According to r²SCAN+rVV10, a substrate-free film of 10 cation planes cut parallel to (110) from a halite-type MgO crystal (Fm-3m) (2×2 cell, with 1 × (O replaced by 2 F) on each face per 50 Å² cell) (remark: not checked against measurements) has a specific surface energy (mean of both faces, relative to the crystal and free HF and H2O at 0 K) of 1.50 J m-2, an energy relative to the bulk rock salt (Fm-3m) phase and free HF and H2O at 0 K of 231.7 meV per cation, an E(products) − E(reactants) per O replaced by 2 F when the clean slab reacts with HF and liberates H2O of -3.734 eV, an absolute difference in E_vac between the top and bottom surfaces of 0.00 eV and a shift in bulk-based ionization potential from the bare-slab value (averaged over both surfaces) of 0.96 eV.
According to LDA on r²SCAN+rVV10 geometries, a substrate-free Hf0.5Zr0.5O2 film with a thickness of 6 cation layers, cut parallel to the (111) plane of the polar Pca21 crystal (polar c axis, layer-by-layer Hf/Zr ordering, OH⁻ and H⁺ adsorbed on the positive and negative faces respectively, each at 1 per 45 Å²) (remark: not checked against measurements) has a specific surface energy (mean of both faces, relative to the crystal and free H2O at 0 K) of 1.14 J m-2, a relative energy ΔE taking the bulk m-phase (P21/c) and isolated H2O at 0 K as zero of 311.8 meV per cation, an energy of the parent bulk crystal relative to the bulk monoclinic (P21/c) phase of 43.3 meV per cation and an energy of reaction of the pristine film with H2O, per charge pair formed on its faces (negative if exothermic) of -2.736 eV.
According to HSE06 on r²SCAN+rVV10 geometries, a free-standing fluorite-type CeO2 (Fm-3m) nanosheet with (100) faces and 7 cation layers (without adsorbed species) (remark: not checked against measurements) has a specific surface energy (mean of both faces) of 1.54 J m-2, an energy relative to the bulk cubic (fluorite, Fm-3m) phase of 404.5 meV per cation and an absolute difference in E_vac between the top and bottom surfaces of 0.00 eV.
According to rev-vdW-DF2, the nickel disilicide (331) surface (space group Fm-3m) (outer planes as cut: Ni/Si/Si/Ni at depths of 0.0/0.3/0.9/1.2 Å) (remark: not checked against measurements; in this method the crystal is unstable against its neighbouring phases) has a specific surface energy (at mid-range chemical potentials) of 1.56 J m-2, a specific surface energy (Si-poor limit) of 1.56 J m-2 and a specific surface energy (Si-rich limit) of 1.56 J m-2.
According to one-shot HSE06 on r²SCAN+rVV10 orbitals and geometries, a vacuum-separated HfO2 (-111) slab containing 5 cation layers and constructed from the monoclinic structure (space group P21/c) (ε∥ = +1.5% (biaxial), no surface passivation) (remark: not checked against measurements) has a specific surface energy (mean of both faces, relative to the equally strained crystal) of 1.20 J m-2, a formation energy from unstrained monoclinic (P21/c) bulk of 350.6 meV per cation and an energy of the bulk counterpart under the same strain above the strain-free bulk P21/c phase of 15.1 meV per cation.
According to PBEsol on r²SCAN+rVV10 geometries, a freestanding corundum-type Ga2O3 (α phase, R-3c) nanosheet with (01-12) faces and a thickness of 8 cation layers (planes indexed using lattice constants 5.0, 5.0, 13.4 Å, after adsorption of 1 HF on each face of the 27 Å² cell) (remark: not checked against measurements) has a specific surface energy (mean of both faces, relative to the crystal and free HF at 0 K) of 0.38 J m-2, an energy relative to the bulk β (C2/m) phase and free HF at 0 K of 104.4 meV per cation, an energy of the crystal that it was cut from relative to the bulk β (C2/m) phase of 24.7 meV per cation and a ΔE_ads per HF vs. the bare slab (exothermic if negative) of -1.673 eV.
At the r²SCAN on r²SCAN+rVV10 geometries level, a vacuum-separated ZrO2 (010) slab containing 6 cation layers and constructed from the monoclinic structure (space group P21/c) (after adsorption of 2 NH3 per 27 Å² on each of the two surfaces) (remark: not checked against measurements) shows a specific surface energy (mean of both faces, relative to the crystal and free NH3 at 0 K) of 0.67 J m-2, a relative energy ΔE taking the bulk m-phase (P21/c) and isolated NH3 at 0 K as zero of 187.6 meV per cation and a ΔE_ads per NH3 vs. the bare slab (exothermic if negative) of -0.598 eV.
At the r²SCAN+rVV10 level, a free-standing (10-10) film of 12 cation layers cut from α (corundum, R-3c) Al2O3 (indexed on a 4.8 × 4.8 × 13.0 Å cell, with 3 HCl taken up on each face per 62 Å² cell) (remark: not checked against measurements) shows a specific surface energy (mean of both faces, relative to the crystal and free HCl at 0 K) of 0.95 J m-2, a ΔE vs. bulk α phase (R-3c) + free HCl at 0 K of 152.0 meV per cation and a ΔE_ads per HCl vs. the bare slab (exothermic if negative) of -2.191 eV.
According to rev-vdW-DF2, the dinickel silicide (111) surface (space group Pnma) (outer planes as cut: Ni/Si/Si/Ni2 at depths of 0.0/0.6/0.8/1.0 Å, axes: 5.0 × 3.7 × 7.0 Å) (remark: not checked against measurements) has a specific surface energy (at mid-range chemical potentials) of 2.15 J m-2, a specific surface energy (Si-poor limit) of 2.29 J m-2 and a specific surface energy (Si-rich limit) of 2.00 J m-2.
At the LDA on rescaled PBEsol geometries level, the (401) surface of NiAl (space group Pm-3m) (unreconstructed, vicinal to Al-ended (100), second lowest-energy edge termination in PBEsol at midway chemical potentials, whose least coordinated atom is Al with 6 neighbours, with 0.5 more Al atoms per period than the crystal and its terraces would have) (remark: not checked against measurements; may include a rearrangement that the flat terrace's cell can't make) shows a specific surface energy (chemical potentials midway between the pure elements' limits) of 2.43 J m-2.
At the RPBE//rev-vdW-DF2 level, the platinum dialuminide (331) surface (space group Fm-3m) (outer planes as cut: Al/Al/Pt/Al at depths of 0.0/0.7/1.0/1.4 Å) (remark: not checked against measurements; the surface reconstructs far from this termination) shows a specific surface energy (at mid-range chemical potentials) of 1.13 J m-2.
According to r²SCAN+rVV10//rev-vdW-DF2, the (101) surface of NiSi (space group Pnma) (outer planes as cut: Si/Si/Si/Si at depths of 0.0/0.6/1.4/2.0 Å, axes: 5.2 × 3.4 × 5.6 Å) (remark: not checked against measurements) has a specific surface energy (at mid-range chemical potentials) of 2.71 J m-2.
At the one-shot HSE06 on r²SCAN+rVV10 orbitals and geometries level, a (10-10) slab in vacuum with 6 cation layers cleaved from bulk wurtzite ZnO (space group P6_3mc) (2×1 cell, with 2 × (O replaced by 2 F) on each face per 34 Å² cell) (remark: not checked against measurements) shows a specific surface energy (mean of both faces, relative to the crystal and free HF and H2O at 0 K) of -0.32 J m-2, an energy relative to the bulk wurtzite (P63mc) phase and free HF and H2O at 0 K of -56.1 meV per cation, an E(products) − E(reactants) per O replaced by 2 F when the clean slab reacts with HF and liberates H2O of -1.394 eV and a shift in bulk-based ionization potential from the bare-slab value (averaged over both surfaces) of 1.69 eV.
At the rev-vdW-DF2 level, the (010) surface of ScSi (space group Cmcm) (outer planes as cut: Si/Sc/Sc/Si at depths of 0.0/0.6/2.8/3.3 Å, axes: 4.0 × 9.9 × 3.7 Å) (remark: not checked against measurements) shows a specific surface energy of 1.81 J m-2.
At the PBEsol on r²SCAN+rVV10 geometries level, a free-standing α-PbO2-type (Pbcn) TiO2(001) slab with 4 cation layers (Miller indices referred to a 4.5 × 5.5 × 4.9 Å cell, clean surface) (remark: not checked against measurements) shows a specific surface energy (mean of both faces) of 1.17 J m-2 and an absolute difference in E_vac between the top and bottom surfaces of 0.00 eV.
According to rev-vdW-DF2, the Ni2Al3 (01-11) surface (space group P-3m1) (outer planes as cut: Ni/Al/Ni/Al at depths of 0.0/0.5/1.1/1.4 Å, axes: 4.0 × 4.0 × 4.9 Å) (remark: not checked against measurements) has a specific surface energy (at mid-range chemical potentials) of 2.72 J m-2, a specific surface energy (Al-poor limit) of 2.58 J m-2 and a specific surface energy (Al-rich limit) of 2.86 J m-2.
According to optB88-vdW//rev-vdW-DF2, the vanadium trialuminide (213) surface (space group I4/mmm) (outer planes as cut: V/Al/Al/Al at depths of 0.0/0.4/0.7/1.1 Å, axes: 3.8 × 3.8 × 8.3 Å) (remark: not checked against measurements) has a specific surface energy (at mid-range chemical potentials) of 2.21 J m-2.
At the GGA-PBEsol level, the cobalt disilicide (132) surface (unreconstructed fluorite lattice, miscut from (111), terraces capped by a whole Si-Co-Si triple layer, second most favourable edge in PBEsol with chemical potentials halfway between their limits, 5-coordinate Si as the most undercoordinated atom, bulk stoichiometry preserved) (remark: not checked against measurements) shows a specific surface energy of 2.19 J m-2.
At the r²SCAN+rVV10 on rescaled PBEsol geometries level, the molybdenum (901) surface (space group Im-3m) (non-reconstructed, misoriented from the (100) plane) (remark: not checked against measurements) shows a specific surface energy of 3.83 J m-2. Measurements on Mo (bcc, Im-3m) find a mean surface energy of 2.2 J/m².
According to r²SCAN+rVV10 on rescaled PBEsol geometries, the copper (223) surface (space group Fm-3m) (non-reconstructed, misoriented from the (111) plane) (remark: not checked against measurements) has a specific surface energy of 1.98 J m-2. Experimentally, Cu (Fm-3m) has a mean surface energy of 1.65 J/m² (solid-vapor).
According to r²SCAN+rVV10, a free-standing α-PbO2-type (Pbcn) SnO2(110) slab with 3 cation layers (Miller indices referred to a 4.7 × 5.7 × 5.2 Å cell, clean surface) (remark: not checked against measurements) has a specific surface energy (mean of both faces) of 1.71 J m-2, a ΔE vs. bulk rutile (P42/mnm) of 730.0 meV per cation, a bulk energy of the corresponding polymorph with respect to rutile (P42/mnm) of 41.3 meV per cation and an absolute difference in E_vac between the top and bottom surfaces of 0.00 eV.
According to optB88-vdW//rev-vdW-DF2, the niobium disilicide (10-12) surface (space group P6_422) (outer planes as cut: Nb/Nb/Si/Si at depths of 0.0/0.4/0.5/0.8 Å) (remark: not checked against measurements) has a specific surface energy (at mid-range chemical potentials) of 2.68 J m-2.
According to LDA on rescaled PBEsol geometries, the (4 3 -3) face of molybdenum disilicide (C11b structure, unreconstructed, vicinal to (110)) (remark: not checked against measurements) has a specific surface energy of 2.70 J m-2.
At the one-shot HSE06 on r²SCAN+rVV10 orbitals and geometries level, an isolated slab of 4 cation layers cleaved from bulk rutile GeO2 (P42/mnm) along the (110) plane (2 by 1 cell, each surface having taken up 1 NH3 for every 36 Å²) (remark: not checked against measurements) shows a specific surface energy (mean of both faces, relative to the crystal and free NH3 at 0 K) of 0.40 J m-2, an energy relative to bulk rutile (P42/mnm) and isolated NH3 at 0 K of 110.9 meV per cation and a ΔE_ads per NH3 vs. the bare slab (exothermic if negative) of -1.408 eV.